Simulation summary

Crystal & System & Theory & Remark & ¹⁷O quadrupole coupling constant (C_Q) [MHz] \\
\hline
amorphous InGaZnO$_{4}$ quenched at 3 K/ps & O atom (bonded to 3 In at 2.05 to 2.20 Å), defect-free, quenched sample 3 & r2SCAN with semicore states & such values missed their lab check; a learned potential made the glass & 3.38 \\